Simulation summary

crystal, system, theory, remark, result
H-terminated Si0.5Ge0.5(100)-(2×1) with one H per dimer atom, "etch step (*GeH)(*Si)2SiH + H2O2(g) → (*GeH)(*Si)SiH(OH) + *Si(OH) (H2O2 breaking the Si-Si back bond), at the Si that starts bonded to H at 1.49, Si at 2.35, Si at 2.36 and Ge at 2.46 Å, whose 2.36 Å bond breaks, 1.22 nm² cell", r2SCAN+rVV10, "its k-points omit Γ, so the gap may be too wide; one random arrangement of the alloy", "highest occupied level of the slab (before the step, relative to vacuum) -5.06 eV; lowest unoccupied level of the slab (before the step, relative to vacuum) -3.38 eV; highest occupied level of the slab (after the step, with any gaseous product gone, relative to vacuum) -4.79 eV; lowest unoccupied level of the slab (after the step, with any gaseous product gone, relative to vacuum) -3.04 eV"
α-cristobalite SiO2(101) with 4.9 single silanols per nm², "etch step (*O)2SiCl2 + Cl2(g) → (*O)SiCl3 + *OCl (Cl2 breaking the Si-O back bond; once the site has reacted with 1 HCl), 1.63 nm² cell", r2SCAN+rVV10, -, "highest occupied level of the slab (before the step, relative to vacuum) -8.18 eV; lowest unoccupied level of the slab (before the step, relative to vacuum) -1.59 eV; change in the cell's outward dipole (with the products adsorbed, from the surface before the step) 0.22 e Å"
otherwise Cl-covered Si(001)-2×1, "reaction C2H2(g) → C2H2* (addition to dangling bonds; one C atom bonds to each site) at the two atoms of one dimer (bare Si and bare Si), 2.36 nm² cell", r2SCAN+rVV10, "its k-points omit Γ, so the gap may be too wide", "highest occupied level of the slab (before the step, relative to vacuum) -6.06 eV; lowest unoccupied level of the slab (before the step, relative to vacuum) -4.90 eV"
clean a-Al2O3 surface, "etch step *Al + *OH + HCl(g) → *Al-Cl + H2O(g) (HCl turning OH into H2O; once the site has reacted with 1 HCl), at a site with one Al that starts bonded to O at 1.78, O at 1.79, O at 1.86, O at 1.89 and O at 1.90 Å, 1.11 nm² cell", r2SCAN+rVV10, one patch of a glass that a learned potential made, "highest occupied level of the slab (before the step, relative to vacuum) -7.49 eV; lowest unoccupied level of the slab (before the step, relative to vacuum) -3.10 eV; change in the cell's outward dipole (at the transition state, from the surface before the step) -0.25 e Å"
(2×1) Ge(100) with one hydrogen atom chemisorbed on each atom of the surface dimers, "etch step (*Ge)2(*GeH)Ge• + CH2F2(g) → (*Ge)2(*GeH)GeF + CH2F(g) (the dangling bond taking F from CH2F2), 1.28 nm² cell", r2SCAN+rVV10, "its k-points omit Γ, so the gap may be too wide", "highest occupied level of the slab (before the step, relative to vacuum) -4.93 eV; lowest unoccupied level of the slab (before the step, relative to vacuum) -4.18 eV; highest occupied level of the slab (after the step, with any gaseous product gone, relative to vacuum) -5.22 eV"